Computed values

HgZn3Te4 (I-42m, No. 121), pair: Hg Zn by a learned potential, in random cells that it relaxed and DFT didn't → MLIP ordering energy (MLIP-relaxed cells, no DFT relaxation) 3 meV per atom
Y3GaTe2 (C2/m, No. 12), pair: Ga Te by a learned potential, in random cells that it relaxed and DFT didn't → MLIP ordering energy (MLIP-relaxed cells, no DFT relaxation) 25 meV per atom